Simulation summary

Formula, Symmetry, Case, Method, Result
Rb2AuAs, Cmcm, -, DFT (PBEsol), heat of formation -0.5 eV/atom
Ti3Co2Ir3, P-62m, -3.6% uniaxial strain along [0001], DFT (r2SCAN), unit cell dimension a 6.653 Å; lattice constant c 2.803 Å; calculated density 12.96 g/cm³; ⟨d_NN⟩ 2.510 Å; minimum first-shell coordination distance d_min of Ir 2.601 Å; largest Ir–ligand distance in the first coordination shell 2.803 Å
ZnTiF6, C2/m, -, DFT (PBEsol), calculated density 3.354 g/cm³; ⟨d_NN⟩ 1.887 Å; unit cell dimension a 9.326 Å; lattice constant b 5.487 Å; β angle of the conventional unit cell 125.3 °; mean bond length between the Zn site and its 6 nearest neighbours 2.015 Å
ordered AlP0.4As0.4Sb0.2, R3m, -, hybrid DFT (HSE06), heat of formation -0.6 eV/atom
HfAuNiCu, Pmmm, -, PBEsol+DMFT, calculated VBM–CBM gap 0.0 eV
Al2NP, Pmm2, -, DFT (r2SCAN), heat of formation -0.9 eV/atom
RePd2PtO6, Cmmm, -, vdW-DF2, mean atomic volume 13 Å^3/atom
AgCuAl2Te4, I-4, +1% biaxial strain in the (100) plane, evGW0@r²SCAN, calculated VBM–CBM gap 2.0 eV
RbPbH2, C2, -, DFT (LDA), electron effective mass m* 0.33 m0
Ba2CuO2Se, P4/mmm, -, DFT (r2SCAN), mean atomic volume 20 Å^3/atom
Na2SrPbBr6, R3, lattice parameters set to Na2SrPbCl6 values, SCAN, calculated VBM–CBM gap 4.0 eV
ordered Cs0.5Rb0.5AuClF2, Cm, -, DFT (PBEsol), polycrystalline shear wave velocity 0.835 km s⁻¹; Debye temperature from elastic constants 94.68 K